Calculations on the Cs2UO4 (100) surface (I4/mmm) (d_slab = 4.4 Å) with r2SCAN meta-GGA yield an E_vac − E_CBM of 1.71 eV.
With r2SCAN meta-GGA, we obtain for the (010) surface of PbCd2ZnSe4 (Cm) (10.6 Å film) an E_vac − E_CBM of 3.84 eV.
With LAK, we obtain for the LiGeBiTe3 (11-20) surface (P3m1) (d_slab = 6.4 Å) an E_vac − E_CBM of 4.09 eV.
With HISS, we obtain for the CuGePS (11-20) surface (R3m) (d_slab = 3.7 Å) an E_vac − E_CBM of 3.95 eV.
Calculations on an isolated sheet of ordered Sn0.5Ge0.5S0.5Se0.5 (P21/m) (thickness 1 layer) with rev-vdW-DF2 yield an E_vac − E_CBM of 3.94 eV.
With HSE06 hybrid DFT, we obtain for the IrSbS (100) surface (Pca21) (d_slab = 9.0 Å) an E_vac − E_CBM of 4.50 eV.
Calculations on the BiGaO3 (001) surface (Pnma) (d_slab = 10.8 Å) with r2SCAN meta-GGA (remark: doubtful: the cells may differ in a second way, such as a distortion that only some of them made, so their differences needn't come from the stated change) yield an E_vac − E_CBM of 2.13 eV.
Calculations on the BaAg2HfSe4 (100) surface (I222) (d_slab = 10.0 Å) with SCAN yield an E_vac − E_CBM of 4.82 eV.